Calculations on CsTlInNbTe₄ (space group I222, No. 23) with PET-OMat-S (machine-learned potential) yield a formation energy per atom of -0.48 eV atom⁻¹.
Calculations on cubic double perovskite Sr₂AlTaO₆ with optB88-vdW yield a V/N of 12.0 Å³ per atom.
Calculations on LaPtGe3 (space group I4mm) (+3% uniaxial strain along [001]) with r2SCAN yield a minimum optical phonon frequency ω_min at the Γ point (imaginary modes negative) of 75.51 cm⁻¹.
With r2SCAN+SOC, we obtain for Pd2CuAl (space group Fmmm) a V/N of 13.6 Å³ per atom.
With r2SCAN, we obtain for strontium bismuth oxide (SrBi₂O₄) (space group R3̄m, No. 166) (remark: doubtful: it includes the strain energy of another functional's geometry) a formation energy per atom of -1.82 eV atom⁻¹.
With AM05, we obtain for lanthanum lead tin oxide (La₂PbSnO₆) (space group R3̄, No. 148) a calculated E_g^dir of 2.923 eV.
With HSE06, we obtain for B4AlSb3As2 (space group Imm2) (+2.25% uniaxial strain along [001], other dimensions held) a near-Fermi-level density of states (DOS, window half-width ≈ 0.2 eV) of 0.034 states/eV per atom, an E(ε) − E(0) of 4.842 meV/atom and a uniaxial tensile stress (negative in compression) of 3.876 GPa.
Calculations on CaS2 (space group I4/mcm) with LDA yield a formation energy per atom of -1.59 eV atom⁻¹.
With evGW@r2SCAN, we obtain for potassium silver copper telluride (K₂AgCuTe₂) (space group P6̄m2, No. 187) a calculated bandgap of 1.55 eV.
With rVV10, we obtain for CoTeI (space group Pmmn, No. 59) (uniaxial [100] strain of +1.6%) a minimum optical phonon frequency ω_min at the Γ point (imaginary modes negative) of 51.32 cm⁻¹.
Calculations on FePd intermetallic (space group I4₁/amd, No. 141) (biaxially strained by -0.5% in the (001) plane) with PBEsol yield a minimum optical phonon frequency ω_min at the Γ point (imaginary modes negative) of 163.7 cm⁻¹.
With r2SCAN+rVV10+SOC, we obtain for WMo₂SSe₅ (space group Cm, No. 8) a V/N of 20.3 Å³ per atom.
With HSE06, we obtain for Mg₂PtZn₃ intermetallic (space group R3̄m, No. 166) a formation energy per atom of -0.49 eV atom⁻¹.
Calculations on BeZn₃TeS₃ (space group R3m, No. 160) with LDA yield a calculated bandgap of 1.39 eV.
With TM, we obtain for YAu₂AgGa₂ intermetallic (space group P3̄m1, No. 164) a near-Fermi-level density of states (DOS, window half-width ≈ 0.2 eV) of 0.468 states/eV per atom.
Calculations on SrZn3 (space group R-3m) with r2SCAN yield a near-Fermi-level density of states (DOS, window half-width ≈ 0.2 eV) of 0.445 states/eV per atom, a mean Fermi speed of 7.104 10⁵ m/s, a Drude plasma energy ħω_p averaged over directions of 5.956 eV, an ab-plane unscreened plasma frequency of 6.862 eV, a Drude plasma energy ħω_p along the c axis of 3.501 eV and an orientationally averaged ρλ figure of merit of 12.60 10⁻¹⁶ Ω m².